Computed values

tetragonal SrTiO3, ruthenium at the titanium position, charge -1, spin 1/2, about C4h symmetry, nucleus: Ti with 6 O at 1.90 to 1.99 Å, 3.88 Å from the atom with the most spin, mean of 4 alike by HSE (remark: hardly checked against measurements for such a metal; some of the distortion may be the host's own) -> ⁴⁷Ti hyperfine matrix eigenvalue with the smallest absolute value 0.55 MHz, intermediate-magnitude principal value of the ⁴⁷Ti hyperfine tensor 0.89 MHz, ⁴⁷Ti hyperfine matrix eigenvalue with the largest absolute value 1.30 MHz, core-polarization contribution to the ⁴⁷Ti isotropic hyperfine coupling 0.15 MHz
anatase (TiO2), vanadium at the titanium position, charge +2, spin 1/2, about C1 symmetry, nucleus: Ti with 6 O at 1.84 to 2.07 Å, 2.07 Å from the atom with the most spin by HSE (remark: hardly checked against measurements for such a metal; a lower, rearranged state exists) -> ⁴⁷Ti hyperfine matrix eigenvalue with the smallest absolute value 2.79 MHz, intermediate-magnitude principal value of the ⁴⁷Ti hyperfine tensor 3.34 MHz, ⁴⁷Ti hyperfine matrix eigenvalue with the largest absolute value 3.38 MHz, core-polarization contribution to the ⁴⁷Ti isotropic hyperfine coupling -1.21 MHz
rock-salt MgO, titanium–vacancy complex (Ti_Mg–V_O), charge +1, spin 1/2, about C2v symmetry, nucleus: Ti with 5 O at 2.01 to 2.13 Å, part of the defect and with the most spin by HSE (remark: transition-metal guests' couplings missed their lab check; much of the isotropic part may be the PAW potential's error; the orbital term is left out, and may be large) -> ⁴⁷Ti hyperfine matrix eigenvalue with the smallest absolute value 13.3 MHz, intermediate-magnitude principal value of the ⁴⁷Ti hyperfine tensor 16.1 MHz, ⁴⁷Ti hyperfine matrix eigenvalue with the largest absolute value 65.0 MHz, core-polarization contribution to the ⁴⁷Ti isotropic hyperfine coupling 57.7 MHz